Computed values

crystal, space group, system, method, result
BaRu4Sn2, I4/mcm, element: Sn, "PET-MAD, harmonic, on a structure that the potential relaxed and DFT didn't", single-axis rms vibrational amplitude of tin at 298 K with a machine learning interatomic potential 0.090 angstrom
LiAl2Se3I, Cm, -, r2SCAN+rVV10, lowest zone-centre optical mode frequency 36 1/cm; maximum phonon frequency ω_max at Γ (with NAC) 423 1/cm; mean wavenumber of the polar vibrational modes 148 1/cm